Simulation summary

With PET-OMAD-S (machine-learned potential), we obtain for hexagonal Al₄SiC₄ in P6₃mc, No. 186 (+1.5% isotropic strain within the (0001) plane) a strain energy of 6.870 meV per atom and a half-trace of the in-plane stress tensor (compression negative) of 6.364 GPa.
Calculations on monoclinic PbSn₅Se₆ in C2/m, No. 12 ([001]–[010] shear strain: +3.6%) with HSE06 hybrid DFT yield a strain energy of 3.710 meV per atom and a tangential stress of 1.203 GPa.
With r2SCAN meta-GGA, we obtain for monoclinic Ag₂HgGeS₃Te in Cm, No. 8 (-1.5% isotropic strain within the (001) plane) a strain energy of 1.714 meV per atom and a half-trace of the in-plane stress tensor (compression negative) of -0.748 GPa.
With OFR2, we obtain for trigonal KGeO₆I in P312, No. 149 (uniaxial strain ∥ [11̄00]: +2.4%) a strain energy of 3.377 meV per atom and a σ_uniaxial (tensile > 0) of 3.397 GPa.
Calculations on rhombohedral Li₇TaO₆ in R3, No. 146 (-2.25% isotropic strain within the (112̄0) plane) with DFT (PBEsol) yield a strain energy of 5.460 meV per atom and a half-trace of the in-plane stress tensor (compression negative) of -4.251 GPa.
With optB88-vdW, we obtain for orthorhombic YSeI in Pmmn, No. 59 (-2% isotropic strain within the (001) plane) a strain energy of 7.369 meV per atom and a half-trace of the in-plane stress tensor (compression negative) of -1.693 GPa.
With PET-OMat-S (machine-learned potential), we obtain for trigonal CsKNaSb in P3̄m1, No. 164 (uniaxial strain ∥ [112̄0]: -3%) a strain energy of 2.481 meV per atom and a σ_uniaxial (tensile > 0) of -0.615 GPa.
Calculations on In2Se5S in P1 (+2% uniaxial strain along [001]) with rVV10 yield a strain energy of 1.028 meV per atom and a σ_uniaxial (tensile > 0) of 0.574 GPa.
With DFT (PBEsol), we obtain for stannite Cu2ZnSiTe4 in I-42m (+1.5% uniaxial strain along [110], other dimensions held) a strain energy of 1.772 meV per atom and a σ_uniaxial (tensile > 0) of 1.440 GPa.
With r2SCAN+rVV10, we obtain for monoclinic Rb₂PbCd₂Se₄ in C2/m, No. 12 (uniaxial strain ∥ [010]: +3%, transverse dimensions constant) a strain energy of 4.579 meV per atom and a σ_uniaxial (tensile > 0) of 1.555 GPa.
With DFT (PBEsol), we obtain for orthorhombic Ga₃AlAs₂Sb₂ in Pmm2, No. 25 (+0.8% isotropic strain within the (100) plane) a strain energy of 1.190 meV per atom and a half-trace of the in-plane stress tensor (compression negative) of 0.819 GPa.
Calculations on tetragonal Al₄NSb₃ in I4̄2m, No. 121 (uniaxial strain ∥ [110]: +3%) with MACE-MPA-0 (machine-learned potential) yield a strain energy of 4.627 meV per atom and a σ_uniaxial (tensile > 0) of 2.115 GPa.
Calculations on trigonal LaYO₃ (lanthanum yttriate) in P3̄m1, No. 164 (uniaxial strain ∥ [0001]: +1%) with r2SCAN meta-GGA yield a strain energy of 0.430 meV per atom and a σ_uniaxial (tensile > 0) of 1.103 GPa.
Calculations on trigonal GaAl₂As₃ in P3m1, No. 156 (+1.6% isotropic strain within the (112̄0) plane) with DFT-LDA yield a strain energy of 5.384 meV per atom and a half-trace of the in-plane stress tensor (compression negative) of 2.427 GPa.
With PET-OMat-S (machine-learned potential), we obtain for orthorhombic Zr₃Co₄Ge₄ in Immm, No. 71 (-2.4% isotropic strain within the (001) plane) a strain energy of 19.08 meV per atom and a half-trace of the in-plane stress tensor (compression negative) of -8.776 GPa.
Calculations on wurtzite gallium monoarsenide in P6₃mc, No. 186 (-3% isotropic strain within the (112̄0) plane) with PET-OMAD-S+D3(BJ) (machine-learned potential) yield a strain energy of 16.71 meV per atom and a half-trace of the in-plane stress tensor (compression negative) of -4.078 GPa.